Computed values

scalar-relativistic r²SCAN gives an isolated neutral S–Te atom pair (lowest state identified, spin-unrestricted SCF) (remark: the basis may hold a barely bound electron too tightly) a ⟨S**2⟩ at r = 0.4 Å of 0.00.
r²SCAN+rVV10 gives H₂S* on m-ZrO₂(001) fluorinated with 7.5 bridging F per nm² (non-dissociative adsorption, θ = 0.93 nm⁻²) a Bader charge on the adsorbate (net, positive for electron loss) of 0.09 e and an adsorption-induced vacuum level shift of -0.32 eV.
optB88-vdW//rev-vdW-DF2 gives the reaction Ru(C2H5)Cp(CO)2* + O* → Ru(cyclo[CCHCHCHCH])(C2H5)(CO)2* + OH* on Ru(10-11) (remark: this method puts whole depositions too far uphill; a ligand is bound by another atom than usual; a pose with a barely broken bond is lower) a ΔEr (each adsorbed species calculated separately) of -0.65 eV.
HSE gives self-trapped holes (a peroxide at charge +2) in amorphous In-Ga-Zn oxide (In:Ga:Zn = 1:1:4) (on atoms within a few Å of an O site at the top of the valence band, originally bonded to Zn at 1.87 Å, Zn at 1.94 Å, Zn at 1.96 Å, Fermi level at the conduction band minimum, against the perfect film) (remark: a learned potential made the glass; not checked against measurements, and a related check on crystals missed; a single hole may be bound too weakly; one site in one model; a lower form of another sort isn't counted) an E_form, charge state +1 of 1.99 eV.
HSE06 on r²SCAN+rVV10 geometries gives a free-standing (001) film of 6 cation layers cut from tetragonal (P42/nmc) HfO2 (indexed on a 3.6 × 3.6 × 5.2 Å cell, at +3% biaxial strain, bare, held to its symmetry) (remark: this method missed its lab check; keeps its phase only while its symmetry is held; the k-mesh can miss a band edge) a depth of the bulk valence band maximum below the average of the two surface vacuum levels of 8.65 eV.
r²SCAN+rVV10 gives the etch step (*Ge)2GeF2 + HF(g) → (*Ge)GeF3 + *GeH (HF breaking the Ge-Ge back bond; once the site has reacted with 1 F2) on Ge(111) with a monolayer of F (one on each outermost Ge atom) (A_cell = 1.25 nm²) (remark: an adsorbed atom starts beneath the surface; other bonds change too) a change in outward dipole moment per cell from the initial surface to the transition state of 0.17 e Å, a Hirshfeld charge on the reacting F atom at the transition state of -0.08 e, a Hirshfeld charge on the reacting H atom at the transition state of 0.15 e and a change Δp in the outward component of the cell's electric dipole moment from the starting surface to the final state with products adsorbed of -0.04 e Å.
HSE predicts that a Si–O defect pair (Si_N–Oᵢ) in beta-Si₃N₄ (charge 0, spin 1/2, on the N site with 3 Si at a mean 1.74 Å, about C1 symmetry, nucleus: N with 3 Si at 1.69 to 1.75 Å, 2.9 Å from the atom with the most spin) (remark: this charge is never the stable one) has a ¹⁴N principal hyperfine coupling constant (smallest in magnitude) of 7.60 MHz, an intermediate-magnitude principal value of the ¹⁴N hyperfine tensor of 7.75 MHz, a largest-magnitude principal component of the nitrogen-14 hyperfine interaction of 14.0 MHz and a core-polarization contribution to the ¹⁴N isotropic hyperfine coupling constant of -1.81 MHz.
ωB97M-V//ωB97X-D3(BJ) predicts that gaseous RhCp(SMe2)⁺ (cation of: (cyclopentadienyl)(dimethyl sulfide)rhodium) has a ground-state spin multiplicity (2S + 1) of 2.
HSE06 (partly with r²SCAN force constants) + T-matrix and Boltzmann transport predicts that Be on Si's site in diamond cubic Si (Fd-3m) (charge -2, no free-carrier scattering, 1e20 defects/cm³) (remark: the same calculation in r2SCAN missed its lab check on dopants that give free carriers) has an avg. phonon-defect relaxation rate 1/τ_def (f = 1 THz) of 0.029 ns⁻¹, an avg. phonon-defect relaxation rate 1/τ_def (f = 1.5 THz) of 0.14 ns⁻¹, an avg. phonon-defect relaxation rate 1/τ_def (f = 2 THz) of 0.46 ns⁻¹, an avg. phonon-defect relaxation rate 1/τ_def (f = 3 THz) of 2.9 ns⁻¹, an avg. phonon-defect relaxation rate 1/τ_def (f = 4 THz) of 13 ns⁻¹ and an avg. phonon-defect relaxation rate 1/τ_def (f = 6 THz) of 24 ns⁻¹.
rev-vdW-DF2//r²SCAN+rVV10 predicts that the reaction Zn(OCH3)* + Cl* + CH3OH(g) → Zn(OCH3)2* + HCl(g) at a top Zn atom (originally bonded to 4 Cl) on δ-ZnCl2(100) (1.82 nm² cell) (remark: not checked against measurements) has a ΔE of ligand uptake of 0.54 eV.
r²SCAN predicts that a Ga atom (bonded to 4 O; 3.97 Å from the defect) at an O vacancy holding two H (charge 0; as two H on metals; the missing O was bonded to 2 In and 1 Ga; nearest metals Ga at 1.7 Å, In at 2.0 Å, In at 2.4 Å, Ga at 3.3 Å and Zn at 3.8 Å) in low-density amorphous InGaZnO₄ (4.75 g/cm³) (remark: such values missed their lab check; a learned potential made the glass) has a quadrupole interaction constant C_Q of the ⁷¹Ga nucleus of 18.3 MHz and an EFG asymmetry parameter η of 0.88.
optB88-vdW//r²SCAN+rVV10 gives trimethylaluminium adsorbed on TiN(111) capped by 1 ML O in the next-layer N positions, with one in three O bearing H (in-plane cell area 0.93 nm²) (remark: not checked against measurements) an adsorption energy for molecular (undissociated) adsorption, negative if favorable of -1.61 eV.